compound	case	theory	remark	result
NH3 adlayer on the Sc/Si-terminated ScSi(010) surface (c < a < b)	1.16 nm² surface supercell	rev-vdW-DF2	not checked against measurements; at best metastable in rev-vdW-DF2; the program warned about an electronic state	integral adsorption energy per adsorbate at 8.6 nm⁻² (negative if bound) -0.71 eV
C6H6 adlayer on the Si-terminated Mo3Si(110) surface	2.03 nm² surface supercell	rev-vdW-DF2	not checked against measurements	integral adsorption energy per adsorbate at 0.5 nm⁻² (negative if bound) -0.52 eV; integral adsorption energy per adsorbate at 1.0 nm⁻² (negative if bound) -0.54 eV; integral adsorption energy per adsorbate at 1.5 nm⁻² (negative if bound) -0.53 eV; integral adsorption energy per adsorbate at 2.0 nm⁻² (negative if bound) -0.54 eV; integral adsorption energy per adsorbate at 2.5 nm⁻² (negative if bound) -0.53 eV; integral adsorption energy per adsorbate at 3.0 nm⁻² (negative if bound) -0.53 eV
adsorbed CO on Si-terminated IrSi(011), with lattice axes ordered b < a < c	1.57 nm² surface supercell	rev-vdW-DF2	not checked against measurements; lies above a mixture of thinner and denser layers in rev-vdW-DF2	integral adsorption energy per adsorbate at 6.4 nm⁻² (negative if bound) -1.28 eV; integral adsorption energy per adsorbate at 7.6 nm⁻² (negative if bound) -1.18 eV
PF3 overlayer on Mo(110)	1.12 nm² surface supercell	RPBE//rev-vdW-DF2	at best metastable in rev-vdW-DF2; a forced packing, past saturation	integral adsorption energy per adsorbate at 7.1 nm⁻² (negative if bound) 0.31 eV
AlCl overlayer on Co(0001)	0.85 nm² surface supercell	RPBE//rev-vdW-DF2	not checked against measurements	integral adsorption energy per adsorbate at 1.2 nm⁻² (negative if bound) -2.24 eV; integral adsorption energy per adsorbate at 5.9 nm⁻² (negative if bound) -2.19 eV; integral adsorption energy per adsorbate at 7.1 nm⁻² (negative if bound) -2.18 eV; integral adsorption energy per adsorbate at 8.2 nm⁻² (negative if bound) -2.13 eV; integral adsorption energy per adsorbate at 9.4 nm⁻² (negative if bound) -2.08 eV; integral adsorption energy per adsorbate at 10.6 nm⁻² (negative if bound) -1.87 eV
adsorbed PF3 on Si-terminated PtSi(011), with lattice axes ordered b < a < c	1.58 nm² surface supercell	r²SCAN+rVV10//rev-vdW-DF2	not checked against measurements	integral adsorption energy per adsorbate at 0.6 nm⁻² (negative if bound) -0.71 eV; integral adsorption energy per adsorbate at 5.1 nm⁻² (negative if bound) -0.87 eV
NH3 adlayer on Si-terminated RhSi(011), MnP structure type, axes chosen so that b < a < c	1.58 nm² surface supercell	RPBE//rev-vdW-DF2	not checked against measurements	integral adsorption energy per adsorbate at 0.6 nm⁻² (negative if bound) -0.73 eV; integral adsorption energy per adsorbate at 2.5 nm⁻² (negative if bound) -0.55 eV; integral adsorption energy per adsorbate at 3.8 nm⁻² (negative if bound) -0.36 eV
(100) facet of δ-Ni2Si (b < a < c setting), Ni-terminated, with adsorbed CH3	1.05 nm² surface supercell	r²SCAN+rVV10//rev-vdW-DF2	not checked against measurements	integral adsorption energy per adsorbate at 1.0 nm⁻² (negative if bound) -2.15 eV; integral adsorption energy per adsorbate at 3.8 nm⁻² (negative if bound) -2.14 eV; integral adsorption energy per adsorbate at 5.7 nm⁻² (negative if bound) -2.04 eV; integral adsorption energy per adsorbate at 6.7 nm⁻² (negative if bound) -1.98 eV; integral adsorption energy per adsorbate at 7.6 nm⁻² (negative if bound) -1.95 eV; integral adsorption energy per adsorbate at 8.6 nm⁻² (negative if bound) -1.82 eV
1,3-cyclohexadiene overlayer on rhodium(211)	1.07 nm² cell, chd: 1,3-cyclohexadiene	optB88-vdW//rev-vdW-DF2	not checked against measurements	integral adsorption energy per adsorbate at 0.9 nm⁻² (negative if bound) -2.88 eV; integral adsorption energy per adsorbate at 1.9 nm⁻² (negative if bound) -2.87 eV; integral adsorption energy per adsorbate at 2.8 nm⁻² (negative if bound) -2.10 eV; integral adsorption energy per adsorbate at 3.7 nm⁻² (negative if bound) -1.47 eV
NO adlayer on the Al-terminated θ-CuAl2(001) surface	1.46 nm² surface supercell	RPBE//rev-vdW-DF2	not checked against measurements; at best metastable in rev-vdW-DF2	integral adsorption energy per adsorbate at 0.7 nm⁻² (negative if bound) -2.67 eV
CH2CHCHCH2 overlayer on Ru(10-15)	1.35 nm² surface supercell	RPBE//rev-vdW-DF2	-	integral adsorption energy per adsorbate at 0.7 nm⁻² (negative if bound) -2.03 eV; integral adsorption energy per adsorbate at 1.5 nm⁻² (negative if bound) -1.86 eV; integral adsorption energy per adsorbate at 2.2 nm⁻² (negative if bound) -1.44 eV; integral adsorption energy per adsorbate at 3.0 nm⁻² (negative if bound) -1.02 eV; integral adsorption energy per adsorbate at 3.7 nm⁻² (negative if bound) -0.65 eV; integral adsorption energy per adsorbate at 4.4 nm⁻² (negative if bound) -0.26 eV
N(CH3)3 adlayer on the Al-terminated NiAl(100) surface	1.0 nm² surface supercell	rev-vdW-DF2	not checked against measurements	integral adsorption energy per adsorbate at 1.0 nm⁻² (negative if bound) -1.19 eV; integral adsorption energy per adsorbate at 2.0 nm⁻² (negative if bound) -1.06 eV; integral adsorption energy per adsorbate at 3.0 nm⁻² (negative if bound) -0.94 eV
CO on Si-terminated t-WSi2(112)	1.24 nm² surface supercell	r²SCAN+rVV10//rev-vdW-DF2	not checked against measurements	integral adsorption energy per adsorbate at 0.8 nm⁻² (negative if bound) -0.82 eV
an adlayer of CO on Si-terminated C54-TiSi2(111)	1.36 nm² cell	r²SCAN+rVV10//rev-vdW-DF2	not checked against measurements; the surface itself rearranges	integral adsorption energy per adsorbate at 8.8 nm⁻² (negative if bound) -0.84 eV; integral adsorption energy per adsorbate at 11.0 nm⁻² (negative if bound) -0.75 eV; integral adsorption energy per adsorbate at 13.2 nm⁻² (negative if bound) -0.66 eV
layer of adsorbed CH3 on N-terminated ε-TaN(10-11)	1.12 nm² surface supercell	optB88-vdW//rev-vdW-DF2	not checked against measurements; at best metastable in rev-vdW-DF2; a forced packing, past saturation	integral adsorption energy per adsorbate at 14.3 nm⁻² (negative if bound) -0.85 eV
adlayer of tmeda on Co/Si-terminated CoSi2(110)	1.62 nm² cell, tmeda: tetramethylethylenediamine	RPBE//rev-vdW-DF2	not checked against measurements	integral adsorption energy per adsorbate at 0.6 nm⁻² (negative if bound) 0.14 eV; integral adsorption energy per adsorbate at 1.2 nm⁻² (negative if bound) 0.37 eV; integral adsorption energy per adsorbate at 1.9 nm⁻² (negative if bound) 0.44 eV; integral adsorption energy per adsorbate at 2.5 nm⁻² (negative if bound) 0.35 eV
CO adlayer on the Si-terminated TaSi2(10-12) surface	1.53 nm² surface supercell	RPBE//rev-vdW-DF2	not checked against measurements; at best metastable in rev-vdW-DF2; lies above a mixture of thinner and denser layers in rev-vdW-DF2	integral adsorption energy per adsorbate at 11.8 nm⁻² (negative if bound) -0.24 eV
NO overlayer on Cu(111)	0.9 nm² surface supercell	rev-vdW-DF2	-	integral adsorption energy per adsorbate at 1.1 nm⁻² (negative if bound) -1.25 eV; integral adsorption energy per adsorbate at 4.4 nm⁻² (negative if bound) -1.29 eV; integral adsorption energy per adsorbate at 6.7 nm⁻² (negative if bound) -1.26 eV; integral adsorption energy per adsorbate at 8.9 nm⁻² (negative if bound) -1.26 eV; integral adsorption energy per adsorbate at 11.1 nm⁻² (negative if bound) -1.21 eV; integral adsorption energy per adsorbate at 13.3 nm⁻² (negative if bound) -1.16 eV
NH3 overlayer on Ir(111)	1.03 nm² surface supercell	RPBE//rev-vdW-DF2	-	integral adsorption energy per adsorbate at 1.0 nm⁻² (negative if bound) -0.74 eV; integral adsorption energy per adsorbate at 1.9 nm⁻² (negative if bound) -0.63 eV; integral adsorption energy per adsorbate at 2.9 nm⁻² (negative if bound) -0.53 eV; integral adsorption energy per adsorbate at 3.9 nm⁻² (negative if bound) -0.46 eV; integral adsorption energy per adsorbate at 4.8 nm⁻² (negative if bound) -0.28 eV; integral adsorption energy per adsorbate at 5.8 nm⁻² (negative if bound) -0.18 eV
CH3 adlayer on the Al-terminated RuAl(100) surface	1.07 nm² surface supercell	r²SCAN+rVV10//rev-vdW-DF2	not checked against measurements	integral adsorption energy per adsorbate at 9.3 nm⁻² (negative if bound) -1.78 eV; integral adsorption energy per adsorbate at 10.2 nm⁻² (negative if bound) -1.62 eV; integral adsorption energy per adsorbate at 11.2 nm⁻² (negative if bound) -1.46 eV
adlayer of chd on Ru/Si-terminated CsCl-type RuSi(110)	1.7 nm² cell, chd: 1,3-cyclohexadiene	optB88-vdW//rev-vdW-DF2	not checked against measurements	integral adsorption energy per adsorbate at 0.6 nm⁻² (negative if bound) -1.41 eV; integral adsorption energy per adsorbate at 1.2 nm⁻² (negative if bound) -1.36 eV; integral adsorption energy per adsorbate at 1.8 nm⁻² (negative if bound) -1.22 eV; integral adsorption energy per adsorbate at 2.4 nm⁻² (negative if bound) -1.12 eV
NO adlayer on the Si-terminated Mo5Si3(110) surface	1.01 nm² surface supercell	r²SCAN+rVV10//rev-vdW-DF2	not checked against measurements	integral adsorption energy per adsorbate at 1.0 nm⁻² (negative if bound) -2.88 eV; integral adsorption energy per adsorbate at 4.0 nm⁻² (negative if bound) -2.46 eV; integral adsorption energy per adsorbate at 5.0 nm⁻² (negative if bound) -2.31 eV; integral adsorption energy per adsorbate at 6.0 nm⁻² (negative if bound) -2.23 eV
NH3 adlayer on the Si-terminated NbSi2(10-12) surface	1.53 nm² surface supercell	optB88-vdW//rev-vdW-DF2	not checked against measurements; the surface itself rearranges	integral adsorption energy per adsorbate at 2.6 nm⁻² (negative if bound) -0.72 eV; integral adsorption energy per adsorbate at 3.9 nm⁻² (negative if bound) -0.60 eV
an adlayer of NO on Si-terminated TiSi(210) (axes b < c < a)	0.97 nm² cell	r²SCAN+rVV10//rev-vdW-DF2	not checked against measurements; at best metastable in rev-vdW-DF2; may be too high, as it was run without spin	integral adsorption energy per adsorbate at 5.1 nm⁻² (negative if bound) -2.96 eV; integral adsorption energy per adsorbate at 6.2 nm⁻² (negative if bound) -2.81 eV